First-principles data

Task: estimate the DFT (LDA) result for Cd$_2$Se$_3$Zn in P3m1.
Answer: G$_{VRH}$ 16.22 GPa, Young's modulus E in the Hill approximation 45.03 GPa, elastic stiffness coefficient c$_{11}$ 93.21 GPa, elastic stiffness coefficient c$_{12}$ 54.05 GPa and elastic stiffness coefficient c$_{13}$ 50.87 GPa

Q: What does DFT (PBEsol) give for Al$_3$AsBiSb in P3m1?
A: The elastic stiffness coefficient c$_{44}$ is 24.91 GPa, the ν$_H$ is 0.279, the aggregate compressional wave velocity V$_P$ is 4.342 km/s, the polycrystalline transverse sound velocity is 2.405 km/s and the Debye temperature from elastic wave velocities is 262.9 K.

Q: What does SevenNet-l3i5 (machine-learned potential) give for HfO$_8$Si$_2$Zr in I-4m2 (+1.5% equibiaxial strain in (001))?
A: The atomic volume is 11.4 A^3/atom.

Task: estimate the RPBE result for an isolated sheet of Cd$_3$I$_8$Zn.
Answer: electron affinity χ 3.57 eV

Q: What does DFT (PBE) give for AgInCuSn in Pm?
A: The frequency of the lowest Γ-point optical mode (negative values denote imaginary frequencies) is 39.89 1/cm.

Q: What does DFT (PBEsol) give for C$_3$Si in Imm2 (ε_[100] = +3%, uniaxial)?
A: The atomic volume is 8.2 A^3/atom.

Q: What does DFT (PBE) give for Hf2ZrTaO8 in Pmm2 (-0.5% biaxial strain in the (001) plane)?
A: The cell length a is 3.575 angstrom, the lattice constant b is 3.579 angstrom, the c is 10.40 angstrom, the density is 9.448 g/cm3, the nearest-neighbor distance averaged over all atoms is 2.060 angstrom and the shortest Ta nearest-neighbour distance is 2.039 angstrom.

Task: estimate the PBE+D3(BJ) result for NbSSe in P-6m2.
Answer: density of states within about 0.2 eV of the Fermi energy 0.900 states/eV per atom

Q: What does r2SCAN+rVV10 give for Mo2SSe3 in Pmn21 (-2.4% biaxial strain in the (001) plane)?
A: The calculated bandgap is 1.03 eV.

Task: estimate the DFT (PBE) result for O$_4$VW in Cmmm.
Answer: atomic volume 10.9 A^3/atom

Task: estimate the DFT (PBE) result for O3-CoNaO$_2$ (at 10 GPa) (remark: doubtful).
Answer: hole conductivity effective mass (directional harmonic mean) 3.530 m0

Task: estimate the DFT (PBEsol) result for N$_7$Ti$_3$Zr$_4$ in C2/m (+2% equibiaxial strain in (001)).
Answer: density of states within about 0.4 eV of the Fermi energy 0.384 states/eV per atom, energy relative to the unstrained structure 13.26 meV atom⁻¹ and mean in-plane normal stress in the tension-positive convention 9.611 GPa

Q: What does optB88-vdW give for AlN$_2$Sc in R-3m (ε_[11-20] = +2%, uniaxial)?
A: The calculated bandgap is 0.85 eV.

Q: What does DFT (PBEsol) give for AlCo$_6$W in P4/mmm (remark: doubtful: it includes the strain energy of another functional's geometry)?
A: The formation energy is -0.16 eV atom⁻¹.

Experimentally, Na3Sb (hexagonal, Na3As type, P63/mmc) has a band gap of 1.1 eV (n-type).
Task: estimate the DFT (LDA) result for hexagonal Na$_3$Sb in P6$_3$/mmc (-2.4% equibiaxial strain in (11-20)).
Answer: calculated bandgap 0.45 eV

Q: What does revTPSS give for FeMnNi in I4mm (remark: doubtful)?
A: The calculated bandgap is 0.00 eV.